Formula & Symmetry & System & Method & Remark & E$_{vac}$ − E$_{F}$ [eV] \\
\hline
orthorhombic ordered Hf$_{0.5}$Ti$_{0.5}$Si$_{2}$ & Amm2, orthorhombic & (010) surface plane, film thickness 7.2 Å & PBE & - & 4.53 \\
GeSb$_{2}$Te$_{4}$ & - & Si$_\text{Sb}$ (site 2 of 2) in a sheet, 25% Si doping & optB88-vdW & doubtful & 4.70 \\
orthorhombic VCoSi & Pnma, orthorhombic & (100) surface plane, film thickness 8.9 Å & PBEsol & - & 4.93 \\
CoNiCu & - & (100) thin film, ~12 Å thick ({0001} of the parent hexagonal lattice), outermost Co replaced by Ru & r²SCAN & - & 5.39 \\